a free-standing (111) film of 5 cation layers cut from polar orthorhombic (Pca21) HfO2, polar axis c, with 2 × (OH⁻ added on the positive face and H⁺ added on the negative face) per 45 Å² cell by r2SCAN on r2SCAN+rVV10 geometries (remark: not checked against measurements; includes the effect of the field from its faces' net charge) => surface excess energy per unit area relative to the parent crystal and gaseous H2O at 0 K, averaged over both sides 0.833 J m⁻², excess energy over the bulk monoclinic (P21/c) polymorph and free H2O molecules at 0 K 295.3 meV per cation, reaction energy relative to the bare film per pair of charges added to the surfaces, with uptake of H2O (negative if favorable) -1.874 eV
α-cristobalite SiO2(101) terminated by 4.9 non-geminal single silanol groups per nm², reaction O-AlMe2* + NH3 → O-AlMe(NH2)* + CH4 (co-reactant's ligand exchange; following O-H* + AlMe3 → O-AlMe2* + CH4; the grafted Al is bonded to one O and one OH of the surface), A = 1.63 nm² per surface cell by r2SCAN+rVV10 => net Bader charge of the reacting O atom at the saddle point -1.55 e, net Bader charge of the reacting Al atom at the saddle point 2.49 e, net Bader charge of the reacting C atom at the saddle point -0.65 e, net Bader charge of the reacting N atom at the saddle point -1.34 e
reaction [TaF(OH)4(H2O)] + HF ⇌ [TaF2(OH)3(H2O)] + H2O in aqueous solution by ωB97M-V/SMD//B3LYP-D4 with no outer waters (remark: not checked against measurements, and ωB97M-V/SMD's mean absolute error on binding constants is 8.1 log units) => common logarithm of the reaction equilibrium constant at 25 °C 8.9, ΔG°_rxn(25 °C) -50.7 kJ mol⁻¹
free pair of neutral strontium and tungsten atoms, lowest electronic state found, head-on collision, vs. center-of-mass energy by scalar-relativistic Hartree-Fock (remark: not checked against measurements; lacks spin-orbit coupling, which matters here) => minimum approach distance at an energy of 1 eV 2.636 angstrom, minimum approach distance at an energy of 3 eV 2.285 angstrom, minimum approach distance at an energy of 10 eV 1.839 angstrom, minimum approach distance at an energy of 30 eV 1.513 angstrom, minimum approach distance at an energy of 100 eV 1.201 angstrom
non-crystalline AlN, one Kr atom by r2SCAN on r2SCAN+rVV10 geometries (remark: not checked against measurements; a learned potential made the glass) => ΔE_sol (free gas → lowest-energy site, negative if exothermic, median over 5 cells) 3.95 eV
Al(N(CH3)2)Br2 adsorbed at the Al/Sc-terminated (111) face of Al3Sc by rev-vdW-DF2 => shortest adsorbate-surface Al-Al bond length 2.65 angstrom, closest Al(ads)–Sc(surf) contact 3.08 angstrom, closest Br(ads)–Sc(surf) contact 2.82 angstrom, closest N(ads)–Al(surf) contact 2.09 angstrom, longest Al-Br bond length in the adsorbate 2.40 angstrom, intra-adsorbate Al–N bond length 1.94 angstrom
HCl adsorbed on θ-TaN(0001) terminated by a complete layer of NH at the sites of the next N, coverage 1.12 per nm², reacted: split into Cl (unbound) and H (on N), 1 Cl-H bond opened by r2SCAN+rVV10 (remark: not checked against measurements; an idealized termination; other products may be lower) => reactive adsorption energy from the gas (negative if exothermic) -0.56 eV
zinc blende AlN doped with 4.17% Gd on the cation sites, relaxed lattice parameters and positions (zero stress), one Al46Gd2N48 SQS, no configurational averaging by PBEsol (remark: not checked against measurements) => a-axis lattice constant 4.415 angstrom